DFT results

Task: estimate the r2SCAN+rVV10 result for Ca₃MgSe₄ in No. 65.
Answer: bulk modulus 57 GPa

Task: estimate the HSE06 result for Li₃TaPd₃S₄ in No. 215.
Answer: calculated band gap 1.48 eV